{"compound": "α-potassium bifluoride", "space_group": "I4/mcm", "experimental value": "refractive index = 1.352 (at 589 nm, middle principal value)", "method": "DFT-PBEsol", "mean high-frequency relative permittivity": 1.939, "long-wavelength index of refraction (isotropic average)": 1.392, "double refraction (ne − no)": -0.024}